DFT results

When interstitial O in wurtzite GaN [P63mc] (in its lowest form at each charge) is calculated with HSE06 hybrid DFT (remark: not checked against measurements), the change in formation energy at a hydrostatic volume change of -1.5% (charge 0) is 198 meV, the change in formation energy at a hydrostatic volume change of +1.5% (charge 0) is -192 meV, the change in formation energy at -2% biaxial strain in the (001) plane (charge 0) is 159 meV, the change in formation energy at +2% biaxial strain in the (001) plane (charge 0) is -419 meV, the change in formation energy at -1% strain under uniaxial stress along [100] in the most favourable orientation (charge 0) is -1 meV and the change in formation energy at +1% strain under uniaxial stress along [100] in the most favourable orientation (charge 0) is -70 meV.
When a complex of a Si-on-Hf substitution and the O self-interstitial (Si_Hf–O_i) in ordered Hf0.5Zr0.5O2 [Pc] (ordered phase of the alloy, minimum-energy defect configuration at each q) is calculated with HSE06 hybrid DFT (remark: not checked against measurements), the change in formation energy at a hydrostatic volume change of -1.5% (charge -2, Fermi level at the valence band top) is 131 meV, the change in formation energy at a hydrostatic volume change of +1.5% (charge -2, Fermi level at the valence band top) is -154 meV, the change in formation energy at -2% biaxial strain in the (001) plane (charge -2, Fermi level at the valence band top) is -204 meV, the change in formation energy at +2% biaxial strain in the (001) plane (charge -2, Fermi level at the valence band top) is -109 meV, the change in formation energy at -1% strain under uniaxial stress along [100] (charge -2, Fermi level at the valence band top) is -26 meV and the change in formation energy at +1% strain under uniaxial stress along [100] (charge -2, Fermi level at the valence band top) is -9 meV.
When an oxygen–zinc divacancy (V_O–V_Zn) in InGaZnO4 [P2/m] (cation-ordered phase, lowest-total-energy configuration at each defect charge) is calculated with HSE06 hybrid DFT (remark: the supercell may bias an open shell's anisotropy; a charge isn't stable at this strain; not checked against measurements), the change in formation energy at a hydrostatic volume change of -1.5% (charge +1, Fermi level at the valence band top) is 11 meV, the change in formation energy at a hydrostatic volume change of +1.5% (charge +1, Fermi level at the valence band top) is -35 meV, the change in formation energy at -2% biaxial strain in the (001) plane (charge +1, Fermi level at the valence band top) is 202 meV, the change in formation energy at +2% biaxial strain in the (001) plane (charge +1, Fermi level at the valence band top) is -242 meV, the change in formation energy at -1% strain under uniaxial stress along [100] (charge +1, Fermi level at the valence band top) is 73 meV and the change in formation energy at +1% strain under uniaxial stress along [100] (charge +1, Fermi level at the valence band top) is -81 meV.
When a F-on-O substitution (F_O) in quartz-type GeO2 (lowest-energy structure taken separately for each charge) is calculated with HSE06 hybrid DFT (remark: not checked against measurements), the change in formation energy at a hydrostatic volume change of -1.5% (charge +1, Fermi level at the valence band top) is -4 meV, the change in formation energy at a hydrostatic volume change of +1.5% (charge +1, Fermi level at the valence band top) is 4 meV, the change in formation energy at -2% biaxial strain in the (001) plane (charge +1, Fermi level at the valence band top) is -9 meV, the change in formation energy at +2% biaxial strain in the (001) plane (charge +1, Fermi level at the valence band top) is 28 meV, the change in formation energy at -1% strain under uniaxial stress along [100] in the most favourable orientation (charge +1, Fermi level at the valence band top) is -12 meV and the change in formation energy at +1% strain under uniaxial stress along [100] in the most favourable orientation (charge +1, Fermi level at the valence band top) is -3 meV.
When a P-on-Si substitution (P_Si) in quartz (SiO2) [P3221] (lowest-energy structure taken separately for each charge) is calculated with HSE06 hybrid DFT (remark: not checked against measurements), the change in formation energy at a hydrostatic volume change of -1.5% (charge +1, Fermi level at the valence band top) is -40 meV, the change in formation energy at a hydrostatic volume change of +1.5% (charge +1, Fermi level at the valence band top) is 44 meV, the change in formation energy at -2% biaxial strain in the (001) plane (charge +1, Fermi level at the valence band top) is -105 meV, the change in formation energy at +2% biaxial strain in the (001) plane (charge +1, Fermi level at the valence band top) is 128 meV, the change in formation energy at -1% strain under uniaxial stress along [100] in the most favourable orientation (charge +1, Fermi level at the valence band top) is -31 meV and the change in formation energy at +1% strain under uniaxial stress along [100] in the most favourable orientation (charge +1, Fermi level at the valence band top) is 26 meV.
We ran HSE06 hybrid DFT on an interstitial Rh atom (Rh_i) in 4H-SiC (lowest-energy structure taken separately for each charge) (remark: not checked against measurements) and found that its change in formation energy at a hydrostatic volume change of -1.5% (charge 0) is 393 meV, its change in formation energy at a hydrostatic volume change of +1.5% (charge 0) is -378 meV, its change in formation energy at -2% biaxial strain in the (001) plane (charge 0) is 1024 meV, its change in formation energy at +2% biaxial strain in the (001) plane (charge 0) is -976 meV, its change in formation energy at -1% strain under uniaxial stress along [100] in the most favourable orientation (charge 0) is 154 meV and its change in formation energy at +1% strain under uniaxial stress along [100] in the most favourable orientation (charge 0) is -220 meV.
We ran HSE06 hybrid DFT on a complex of an interstitial H atom and an interstitial H atom (H_i–H_i) in β-Si3N4 (lowest-energy structure taken separately for each charge) (remark: the pair may not be bound; not checked against measurements) and found that its change in formation energy at a hydrostatic volume change of -1.5% (charge -2, Fermi level at the valence band top) is 191 meV, its change in formation energy at a hydrostatic volume change of +1.5% (charge -2, Fermi level at the valence band top) is -193 meV, its change in formation energy at -2% biaxial strain in the (001) plane (charge -2, Fermi level at the valence band top) is 536 meV, its change in formation energy at +2% biaxial strain in the (001) plane (charge -2, Fermi level at the valence band top) is -613 meV, its change in formation energy at -1% strain under uniaxial stress along [100] in the most favourable orientation (charge -2, Fermi level at the valence band top) is 38 meV and its change in formation energy at +1% strain under uniaxial stress along [100] in the most favourable orientation (charge -2, Fermi level at the valence band top) is -112 meV.
We ran HSE06 hybrid DFT on an Ag-on-Hf substitution (Ag_Hf) in monoclinic HfO2 (lowest-energy structure taken separately for each charge) (remark: not checked against measurements) and found that its change in formation energy at a hydrostatic volume change of -1.5% (charge -1, Fermi level at the valence band top) is 65 meV, its change in formation energy at a hydrostatic volume change of +1.5% (charge -1, Fermi level at the valence band top) is -77 meV, its change in formation energy at -2% biaxial strain in the (001) plane (charge -1, Fermi level at the valence band top) is 335 meV, its change in formation energy at +2% biaxial strain in the (001) plane (charge -1, Fermi level at the valence band top) is -269 meV, its change in formation energy at -1% strain under uniaxial stress along [100] (charge -1, Fermi level at the valence band top) is 22 meV and its change in formation energy at +1% strain under uniaxial stress along [100] (charge -1, Fermi level at the valence band top) is -34 meV.
When a Hf-on-Al substitution (Hf_Al) in L12 Al3Sc [Pm-3m] is calculated with DFT (PBEsol) (remark: not checked against measurements), the change in formation energy at a hydrostatic volume change of -1.5% is 99 meV, the change in formation energy at a hydrostatic volume change of +1.5% is -96 meV, the change in formation energy at -2% biaxial strain in the (001) plane in the most favourable orientation is 136 meV, the change in formation energy at +2% biaxial strain in the (001) plane in the most favourable orientation is -243 meV, the change in formation energy at -1% strain under uniaxial stress along [100] in the most favourable orientation is 27 meV and the change in formation energy at +1% strain under uniaxial stress along [100] in the most favourable orientation is -66 meV.
When Ca on Al's site in wurtzite AlN [P63mc] (in its lowest form at each charge) is calculated with HSE06 hybrid DFT (remark: not checked against measurements), the change in formation energy at a hydrostatic volume change of -1.5% (charge 0) is 244 meV, the change in formation energy at a hydrostatic volume change of +1.5% (charge 0) is -240 meV, the change in formation energy at -2% biaxial strain in the (001) plane (charge 0) is 522 meV, the change in formation energy at +2% biaxial strain in the (001) plane (charge 0) is -562 meV, the change in formation energy at -1% strain under uniaxial stress along [100] in the most favourable orientation (charge 0) is 93 meV and the change in formation energy at +1% strain under uniaxial stress along [100] in the most favourable orientation (charge 0) is -102 meV.
When a complex of substitutional Al and substitutional In (Al_Si–In_Si) in diamond cubic Si (lowest-energy structure taken separately for each charge) is calculated with HSE06 hybrid DFT, the change in formation energy at a hydrostatic volume change of -1.5% (charge -1, Fermi level at the valence band top) is 155 meV, the change in formation energy at a hydrostatic volume change of +1.5% (charge -1, Fermi level at the valence band top) is -153 meV, the change in formation energy at -2% biaxial strain in the (001) plane in the most favourable orientation (charge -1, Fermi level at the valence band top) is 132 meV, the change in formation energy at +2% biaxial strain in the (001) plane in the most favourable orientation (charge -1, Fermi level at the valence band top) is -450 meV, the change in formation energy at -1% strain under uniaxial stress along [110] in the most favourable orientation (charge -1, Fermi level at the valence band top) is -49 meV and the change in formation energy at +1% strain under uniaxial stress along [110] in the most favourable orientation (charge -1, Fermi level at the valence band top) is -129 meV.
We ran HSE06 hybrid DFT on a vacancy of O next to a vacancy of O in theta-Al2O3 [C2/m] (in its lowest form at each charge) (remark: not checked against measurements) and found that its change in formation energy at a hydrostatic volume change of -1.5% (charge 0) is -83 meV, its change in formation energy at a hydrostatic volume change of +1.5% (charge 0) is 67 meV, its change in formation energy at -2% biaxial strain in the (001) plane (charge 0) is -264 meV, its change in formation energy at +2% biaxial strain in the (001) plane (charge 0) is 193 meV, its change in formation energy at -1% strain under uniaxial stress along [100] (charge 0) is 23 meV and its change in formation energy at +1% strain under uniaxial stress along [100] (charge 0) is -35 meV.
When a Hg-on-Si substitution (Hg_Si) in zinc-blende Si0.5Ge0.5 [F-43m] (ordered phase of the alloy, minimum-energy defect configuration at each q) is calculated with HSE06 hybrid DFT (remark: the spin is unsure; not checked against measurements), the change in formation energy at a hydrostatic volume change of -1.5% (charge 0) is 91 meV, the change in formation energy at a hydrostatic volume change of +1.5% (charge 0) is -90 meV, the change in formation energy at -2% biaxial strain in the (001) plane in the most favourable orientation (charge 0) is 7 meV, the change in formation energy at +2% biaxial strain in the (001) plane in the most favourable orientation (charge 0) is -237 meV and the change in formation energy at -1% strain under uniaxial stress along [110] in the most favourable orientation (charge 0) is 4 meV.
When a complex of a N-on-O substitution and an In monovacancy (N_O–V_In) in bixbyite In2O3 (lowest-energy structure taken separately for each charge) is calculated with HSE06 hybrid DFT (remark: the supercell may bias an open shell's anisotropy; not checked against measurements), the change in formation energy at a hydrostatic volume change of -1.5% (charge 0) is 42 meV, the change in formation energy at a hydrostatic volume change of +1.5% (charge 0) is -60 meV, the change in formation energy at -2% biaxial strain in the (001) plane in the most favourable orientation (charge 0) is -78 meV, the change in formation energy at +2% biaxial strain in the (001) plane in the most favourable orientation (charge 0) is -228 meV, the change in formation energy at -1% strain under uniaxial stress along [110] in the most favourable orientation (charge 0) is -62 meV and the change in formation energy at +1% strain under uniaxial stress along [110] in the most favourable orientation (charge 0) is -53 meV.
When substitutional Ru (Ru_Ag) in Ag [Fm-3m] is calculated with DFT (PBEsol) (remark: this method missed its lab check), the change in formation energy at a hydrostatic volume change of -1.5% is -40 meV, the change in formation energy at a hydrostatic volume change of +1.5% is 40 meV, the change in formation energy at -2% biaxial strain in the (111) plane is -37 meV, the change in formation energy at +2% biaxial strain in the (111) plane is 92 meV, the change in formation energy at -1% strain under uniaxial stress along [100] is -4 meV and the change in formation energy at +1% strain under uniaxial stress along [100] is 4 meV.
We ran DFT (PBEsol) on Ni on Al's site in Al [Fm-3m] (remark: this method missed its lab check) and found that its change in formation energy at a hydrostatic volume change of -1.5% is -84 meV, its change in formation energy at a hydrostatic volume change of +1.5% is 83 meV, its change in formation energy at -2% biaxial strain in the (111) plane is -113 meV, its change in formation energy at +2% biaxial strain in the (111) plane is 125 meV, its change in formation energy at -1% strain under uniaxial stress along [100] is -12 meV and its change in formation energy at +1% strain under uniaxial stress along [100] is 22 meV.
We ran HSE06 hybrid DFT on an O antisite on the N site (O_N) in sinoite (Si2N2O) (lowest-energy structure taken separately for each charge) (remark: not checked against measurements) and found that its change in formation energy at a hydrostatic volume change of -1.5% (charge -1, Fermi level at the valence band top) is 22 meV, its change in formation energy at a hydrostatic volume change of +1.5% (charge -1, Fermi level at the valence band top) is -18 meV, its change in formation energy at -2% biaxial strain in the (001) plane (charge -1, Fermi level at the valence band top) is 282 meV, its change in formation energy at +2% biaxial strain in the (001) plane (charge -1, Fermi level at the valence band top) is -271 meV, its change in formation energy at -1% strain under uniaxial stress along [100] (charge -1, Fermi level at the valence band top) is 44 meV and its change in formation energy at +1% strain under uniaxial stress along [100] (charge -1, Fermi level at the valence band top) is -51 meV.
When N on As's site next to a vacancy of As in zinc-blende GaAs [F-43m] (in its lowest form at each charge) is calculated with HSE06 hybrid DFT, the change in formation energy at a hydrostatic volume change of -1.5% (charge +1, Fermi level at the valence band top) is -255 meV, the change in formation energy at a hydrostatic volume change of +1.5% (charge +1, Fermi level at the valence band top) is 232 meV, the change in formation energy at -2% biaxial strain in the (001) plane in the most favourable orientation (charge +1, Fermi level at the valence band top) is -512 meV, the change in formation energy at +2% biaxial strain in the (001) plane in the most favourable orientation (charge +1, Fermi level at the valence band top) is 315 meV, the change in formation energy at -1% strain under uniaxial stress along [110] in the most favourable orientation (charge +1, Fermi level at the valence band top) is -136 meV and the change in formation energy at +1% strain under uniaxial stress along [110] in the most favourable orientation (charge +1, Fermi level at the valence band top) is 56 meV.
When an Os-on-Mg substitution (Os_Mg) in B1 MgO (lowest-energy structure taken separately for each charge) is calculated with HSE06 hybrid DFT (remark: not checked against measurements), the change in formation energy at a hydrostatic volume change of -1.5% (charge 0) is 31 meV, the change in formation energy at a hydrostatic volume change of +1.5% (charge 0) is -27 meV, the change in formation energy at -2% biaxial strain in the (001) plane in the most favourable orientation (charge 0) is 82 meV, the change in formation energy at +2% biaxial strain in the (001) plane in the most favourable orientation (charge 0) is -25 meV, the change in formation energy at -1% strain under uniaxial stress along [110] in the most favourable orientation (charge 0) is 11 meV and the change in formation energy at +1% strain under uniaxial stress along [110] in the most favourable orientation (charge 0) is -13 meV.
We ran HSE06 hybrid DFT on Cu on Ge's site in diamond-cubic Ge [Fd-3m] (in its lowest form at each charge) (remark: the spin is unsure) and found that its change in formation energy at a hydrostatic volume change of -1.5% (charge 0) is -19 meV, its change in formation energy at a hydrostatic volume change of +1.5% (charge 0) is 15 meV, its change in formation energy at -1% strain under uniaxial stress along [110] in the most favourable orientation (charge 0) is -11 meV and its change in formation energy at +1% strain under uniaxial stress along [110] in the most favourable orientation (charge 0) is 3 meV.
When a complex of a Si-on-Zr substitution and an interstitial H atom (Si_Zr–H_i) in monoclinic ZrO2 (lowest-energy structure taken separately for each charge) is calculated with HSE06 hybrid DFT (remark: not checked against measurements), the change in formation energy at a hydrostatic volume change of -1.5% (charge -1, Fermi level at the valence band top) is 166 meV, the change in formation energy at a hydrostatic volume change of +1.5% (charge -1, Fermi level at the valence band top) is -143 meV, the change in formation energy at -2% biaxial strain in the (001) plane (charge -1, Fermi level at the valence band top) is 212 meV, the change in formation energy at +2% biaxial strain in the (001) plane (charge -1, Fermi level at the valence band top) is -249 meV, the change in formation energy at -1% strain under uniaxial stress along [100] (charge -1, Fermi level at the valence band top) is 94 meV and the change in formation energy at +1% strain under uniaxial stress along [100] (charge -1, Fermi level at the valence band top) is -97 meV.
When a complex of an interstitial H atom and an interstitial H atom (H_i–H_i) in hexagonal La2O3 [P-3m1] (lowest-energy structure taken separately for each charge) is calculated with HSE06 hybrid DFT (remark: not checked against measurements), the change in formation energy at a hydrostatic volume change of -1.5% (charge 0) is 28 meV, the change in formation energy at a hydrostatic volume change of +1.5% (charge 0) is -28 meV, the change in formation energy at -2% biaxial strain in the (001) plane (charge 0) is 103 meV, the change in formation energy at +2% biaxial strain in the (001) plane (charge 0) is -96 meV, the change in formation energy at -1% strain under uniaxial stress along [100] in the most favourable orientation (charge 0) is 3 meV and the change in formation energy at +1% strain under uniaxial stress along [100] in the most favourable orientation (charge 0) is -20 meV.
We ran DFT (PBEsol) on a Sn-on-Si substitution (Sn_Si) in alpha-MoSi2 [I4/mmm] (remark: not checked against measurements) and found that its change in formation energy at a hydrostatic volume change of -1.5% is 188 meV, its change in formation energy at a hydrostatic volume change of +1.5% is -181 meV, its change in formation energy at -2% biaxial strain in the (001) plane is 365 meV, its change in formation energy at +2% biaxial strain in the (001) plane is -328 meV, its change in formation energy at -1% strain under uniaxial stress along [100] is 64 meV and its change in formation energy at +1% strain under uniaxial stress along [100] is -64 meV.
When a complex of a N-on-O substitution and a N-on-O substitution (N_O–N_O) in anatase TiO2 [I41/amd] (lowest-energy structure taken separately for each charge) is calculated with HSE06 hybrid DFT (remark: not checked against measurements), the change in formation energy at a hydrostatic volume change of -1.5% (charge +4, Fermi level at the valence band top) is 338 meV, the change in formation energy at -2% biaxial strain in the (001) plane (charge +4, Fermi level at the valence band top) is 232 meV and the change in formation energy at -1% strain under uniaxial stress along [100] in the most favourable orientation (charge +4, Fermi level at the valence band top) is 46 meV.